Simulation summary

DFT-r2SCAN gives Ge2 Mg1 Pt1 in #63 a resistivity × MFP, worst axis of 19.8 ×10⁻¹⁶ Ω m².
DFT-r2SCAN gives Ce1 Mg1 Ni4 in #216 an enthalpy of formation of -0.33 eV atom⁻¹.
DFT-r2SCAN predicts that Ba2 In2 Mg2 Sr1 in #166 has an absorptive part of the interband relative permittivity at 0.5 eV of 36, an absorptive part of the interband relative permittivity at 0.75 eV of 29, an absorptive part of the interband relative permittivity at 1 eV of 36, an absorptive part of the interband relative permittivity at 1.25 eV of 34, an absorptive part of the interband relative permittivity at 1.5 eV of 26 and an absorptive part of the interband relative permittivity at 2 eV of 17.
DFT-r2SCAN predicts that In1 Pd2 Sc4 Zn1 in #166 has a stiffness coefficient c11 of 151 GPa, a stiffness coefficient c12 of 78.2 GPa, a stiffness coefficient c13 of 64.8 GPa, a stiffness coefficient c33 of 158 GPa, a stiffness coefficient c44 of 29.7 GPa and a stiffness coefficient c14 of -10.1 GPa.
DFT-r2SCAN predicts that Ca1 Ge3 Rh6 Sb1 in #187 has a DOS at the Fermi level (SOC included) of 0.32 per eV per atom.
DFT-r2SCAN predicts that Ag1 Au1 Ca1 Pd1 in #119 has a resistivity × MFP, worst axis of 16.7 ×10⁻¹⁶ Ω m².
r²SCAN+rVV10 predicts that Ge1 O6 Te1 Tl2 in #146 has a Ge 4p electron count per atom (filled states) of 1.0, a barycentre of the filled part of the Ge 4p band referenced to the valence band edge E_v of -5.59 eV, a Te 5s electron count per atom (filled states) of 0.8, a barycentre of the filled part of the Te 5s band referenced to the valence band edge E_v of -10.75 eV, a Te 5p electron count per atom (filled states) of 1.3 and a barycentre of the filled part of the Te 5p band referenced to the valence band edge E_v of -6.37 eV.
r²SCAN shifted to the HSE06 gap predicts that Ba1 Cs1 F4 Li1 in #63 has a long-wavelength index of refraction of 1.54, an ion-clamped dielectric constant of 2.37, an optical constant n at 589 nm of 1.55, a long-wavelength refractive-index anisotropy of 0.010, a birefringence Δn at 589 nm of 0.010 and a ν_d of 86.
r²SCAN+U predicts that Co1 O6 Pt1 Sr3 in #15 has an absolute value of the spin moment μ_S at the Co site (SOC included) of 2.61 Bohr magnetons and a net μ_spin (SOC) of 3.00 μB per formula unit.
DFT-r2SCAN predicts that Li6Gd(BO3)3 in P21/c has an electron effective mass m_n* (density of states) of 41 mₑ, a 300 K effective density of conduction-band states N_C of 6.5e+21 per cm³, a gap to the next-higher conduction band in the same spin channel of 0.00 eV, an effective mass of a hole (m*_h) of 2.6 mₑ, a hole DOS mass m_dh of 2.8 mₑ and an effective density of states in the valence band at 300 K of 1.1e+20 per cm³.
DFT-r2SCAN predicts that CsSrRhO3 in C2/m has an average QTAIM atomic volume of Cs of 32.1 Å³, an average QTAIM atomic volume of Sr of 16.6 Å³, an average QTAIM atomic volume of Rh of 16.8 Å³ and an average QTAIM atomic volume of O of 14.3 Å³.
r²SCAN+rVV10 predicts that KNaZrCl6 in P-31c has an electron effective mass m* of 16.00 mₑ.